DFT results

Q: What does sX-LDA give for AsB4P2Sb (P-4m2)?
A: The calculated smallest direct gap is 1.186 eV.

Q: What does PBEsol give for Al3C2GaO2 (Fmm2) (+1.6% axial strain in the [010] direction)?
A: The lowest optical phonon at the zone centre (negative if imaginary) is 162.8 cm⁻¹.